Calculated properties

| crystal | case | method | remark | stable charge state across the a-Si3N4 band gap [e] |
|---|---|---|---|---|
| a Si dangling bond (backed by two N and one O) with B in place of the Si near the interface of SiO2 on Si3N4 | 0.7 Å into the amorphous Si3N4 from interface 2 | HSE06 hybrid DFT | one site in one model; shallow levels aren't counted | 0.00 |